Calculated properties

crystal; space group; functional; energy relative to the composition-weighted average of GeSnSTe and GeSnSeTe in their R3m forms [meV per atom]
monoclinic Ge4Sn4SeS3Te4; #6; PBEsol; 1.661